DFT results

1. Sc₄Ag₂CuAl [R3̄m]: HSEsol+SOC average volume per atom 18.8 Å3/atom
2. Ag₂Sb₂MnSe₆ [C2], C2-type order, 67% pairs of dissimilar atoms: HSE (remark: doubtful: it includes the strain energy of another functional's geometry) ΔE vs. C2/m order 7.819 meV atom⁻¹